DFT results

Q: What does DFT-PBEsol give for TiSi$_3$O$_8$ (R$\bar{3}$m, rhombohedral) (R3m order with 12% unlike pairs)?
A: The heat of formation is -2.88 eV/atom.

Q: What does DFT-PBE give for KLaZr$_2$O$_6$ (Amm2, orthorhombic)?
A: The heat of formation is -3.22 eV/atom.

Task: estimate the MACE-MPA-0 (machine-learned potential) result for HgV2S4 (Fd-3m).
Answer: heat of formation -0.66 eV/atom

Q: What does DFT-r2SCAN give for InAl6P5As2 (Imm2) (remark: doubtful: it includes the strain energy of another functional's geometry)?
A: The heat of formation is -0.65 eV/atom.

Task: estimate the BLYP result for SrTiZn$_6$Ge$_3$ (P$\bar{6}$, hexagonal).
Answer: heat of formation -0.20 eV/atom

Task: estimate the PBE+U result for Cu4CoO3 (Ima2).
Answer: heat of formation -0.61 eV/atom

Task: estimate the DFT-PBEsol result for ScMn2Sb2 (P-3m1).
Answer: heat of formation -0.14 eV/atom

Q: What does DFT-r2SCAN give for LuI$_2$ (Fm$\bar{3}$m, cubic)?
A: The heat of formation is -1.06 eV/atom.

Task: estimate the DFT-PBEsol result for NaCuClI (P4/mmm, tetragonal).
Answer: heat of formation -0.89 eV/atom

Q: What does DFT (LDA) give for NaLaSn$_2$O$_6$ (Pmm2, orthorhombic)?
A: The heat of formation is -2.46 eV/atom.

Task: estimate the DFT-PBEsol result for Hf$_2$CN (Fd$\bar{3}$m, cubic).
Answer: heat of formation -1.57 eV/atom

Q: What does PET-OMAD-S (machine-learned potential) give for a sheet of GaS?
A: The heat of formation is -0.66 eV/atom.